NbMoPt4 (space group Pmmm, #47) by PET-MAD-S 1.6 (machine-learned potential) (remark: without LO-TO splitting) -> highest optical phonon frequency at Γ 208 cm-1